{"compound": "Au2LaGe3", "space_group": "I4/mmm", "method": "r²SCAN", "absorption of a small sphere in water (400 to 700 nm) [μm²/μm³]": 13, "absorption of a small sphere in water (700 to 1350 nm) [μm²/μm³]": 5.6}
{"compound": "InSc", "space_group": "P4/mmm", "method": "r²SCAN", "absorption of a small sphere in water (400 to 700 nm) [μm²/μm³]": 14, "absorption of a small sphere in water (700 to 1350 nm) [μm²/μm³]": 7.4}